Computed values

compound & symmetry & system & theory & remark & result \\
\hline
m-ZrO$_2$ & - & nearest-neighbor Ge$_\text{Zr}$–O$_\text{i}$ pair, defect charge +1, electron spin 1/2, point symmetry ~C1 & DFT-HSE06 & - & total germanium spin population 0.00 electrons; total oxygen spin population 1.01 electrons; total zirconium spin population -0.01 electrons \\
alpha-Ge & - & point defect Ta$_\text{Ge}$, experimental lattice constant, charge state -1, spin S = 1, near-Td point symmetry & PBEsol on HSE06 geometries & - & total germanium spin population 0.78 electrons; total tantalum spin population 1.22 electrons \\
alpha-quartz SiO2 & P3221 & Ge on Si's site next to interstitial K, charge 0, spin 1/2, about C1 symmetry & r2SCAN on HSE06 geometries & this charge is never the stable one & total germanium spin population 0.49 electrons; total potassium spin population 0.00 electrons; total oxygen spin population 0.49 electrons; total silicon spin population 0.01 electrons \\
argutite (GeO$_2$) & - & point defect Ni$_\text{Ge}$, charge -2, S = 1, approximately D2h symmetry & r2SCAN on HSE06 geometries & - & total germanium spin population 0.02 electrons; total nickel spin population 1.68 electrons; total oxygen spin population 0.30 electrons \\